crystal; system; functional; remark; dissociation energy at 0 K [eV]
unimolecular decomposition of MoClBr₃(g) to MoBr₃(g) and Cl(g); -; ωB97M-V//ωB97X-D3(BJ); not checked against measurements; 3.34
unimolecular decomposition of NiO₂(g) to NiO(g) and O(g); -; B2GP-PLYP-D3(BJ)//ωB97X-D3(BJ); "not checked against measurements; a ground state's spin is unsure; spin-contaminated"; 3.22
gas-phase dissociation GeMe(NH2)2 → GeMe(NH2) + NH2; -; ωB97M-V//ωB97X-D3(BJ); not checked against measurements; 1.83
the gas-phase dissociation CH3C≡CH → C2H + CH3; parent molecule: propyne; CCSD(T)//ωB97X-D3(BJ); not checked against measurements; 5.38